Calculated properties

formula; symmetry; method; result
Ca3Th2HfP6; C2/m; r²SCAN; "Th 6d PDOS per atom integrated over occupied states 2.5; Th 5f PDOS per atom integrated over occupied states 0.6; normalized first moment of the occupied Th 5f projected density of states about the VBM -1.22 eV; Hf 5d PDOS per atom integrated over occupied states 2.6; P 3p PDOS per atom integrated over occupied states 4.2; normalized first moment of the occupied P 3p projected density of states about the VBM -1.81 eV"
MnInF5; C2/c; r2SCAN+U; "Mn 3d PDOS per atom integrated over occupied states 5.1; normalized first moment of the occupied Mn 3d projected density of states about the VBM -1.80 eV; In 5s PDOS per atom integrated over occupied states 0.4; normalized first moment of the occupied In 5s projected density of states about the VBM -7.01 eV; In 5p PDOS per atom integrated over occupied states 0.5; normalized first moment of the occupied In 5p projected density of states about the VBM -5.18 eV"